crystal	space group	method	cell volume per atom [A^3/atom]
CdSn₂Te₃	I4/mmm	r2SCAN	31